DFT results

half-Heusler SnPdZr by HSE06 hybrid DFT → computed widest gap in the density of states around EF 0.669 eV, computed energy of the lowest unoccupied state relative to the highest occupied state 0.669 eV